crystal, space group, case, functional, remark, result
Heusler MnCo₂Si, Fm3̄m, "Ru dopant on a Mn site, 1 in 8", PBEsol+DMFT, -, largest lasting moment of a d shell in the paramagnet 3.331 μB; largest instantaneous moment of a d shell 3.527 μB
monoclinic MoTe₂ (molybdenum ditelluride), P2₁/m, -, PBEsol+DMFT, -, largest lasting moment of a d shell in the paramagnet 0.085 μB; largest instantaneous moment of a d shell 1.753 μB; mass enhancement of the quasiparticles 1.063
tetragonal MoFe₃Ir₁₂, P4/mmm, -, PBEsol+DMFT, not the ground state, largest lasting moment of a d shell in the paramagnet 1.381 μB; largest instantaneous moment of a d shell 2.238 μB
tetragonal Cu₂PdGeSe₄, I4̄2m, -, PBEsol+DMFT, -, largest lasting moment of a d shell in the paramagnet 0.178 μB; largest instantaneous moment of a d shell 0.851 μB
trigonal CrMoCN(112̄0) slab, P3̄m1, 4.1 Å film, PBEsol+DMFT, -, largest lasting moment of a d shell in the paramagnet 0.637 μB; largest instantaneous moment of a d shell 2.062 μB; mass enhancement of the quasiparticles 1.487
Fe4Co7Pt3, P4mm, "Mo substituting for Fe (site 3 of 4), 25% Mo", PBEsol+DMFT, -, largest lasting moment of a d shell in the paramagnet 2.251 μB; largest instantaneous moment of a d shell 2.577 μB
Ni2In-type MnCoGe, -, "Al dopant on a Ge site, 1 in 12", PBEsol+DMFT, -, largest lasting moment of a d shell in the paramagnet 3.162 μB; largest instantaneous moment of a d shell 3.397 μB
tetragonal FeNi₆Ga, P4/mmm, -, PBEsol+DMFT, -, largest lasting moment of a d shell in the paramagnet 2.532 μB; largest instantaneous moment of a d shell 2.762 μB
CoPd3, R-3m, "(11-20) surface, 4.0 Å film", PBEsol+DMFT, -, largest lasting moment of a d shell in the paramagnet 1.896 μB; largest instantaneous moment of a d shell 2.037 μB
cubic FeCoPt₆, Fm3̄m, -, PBEsol+DMFT, -, largest lasting moment of a d shell in the paramagnet 2.973 μB; largest instantaneous moment of a d shell 3.116 μB
tetragonal PtNi₅Ga₂, I4/mmm, -, PBEsol+DMFT, -, largest lasting moment of a d shell in the paramagnet 0.211 μB; largest instantaneous moment of a d shell 1.019 μB
rhombohedral V₃PO₇, R3m, -, PBEsol+DMFT, -, largest lasting moment of a d shell in the paramagnet 1.953 μB; largest instantaneous moment of a d shell 2.163 μB
A15 Mo3Sn, Pm-3n, "Cr substituting for Mo, 1 in 24", PBEsol+DMFT, -, largest lasting moment of a d shell in the paramagnet 0.607 μB; largest instantaneous moment of a d shell 2.190 μB
MoGeSi, P4/nmm, "(100) surface, 5.1 Å film", PBEsol+DMFT, -, largest lasting moment of a d shell in the paramagnet 0.212 μB; largest instantaneous moment of a d shell 1.780 μB
tetragonal MoPd₆Al, P4/mmm, -, PBEsol+DMFT, -, largest lasting moment of a d shell in the paramagnet 0.762 μB; largest instantaneous moment of a d shell 1.971 μB
tetragonal RhCo₈, I4/mmm, -, PBEsol+DMFT, -, largest lasting moment of a d shell in the paramagnet 0.697 μB; largest instantaneous moment of a d shell 1.611 μB; mass enhancement of the quasiparticles 2.062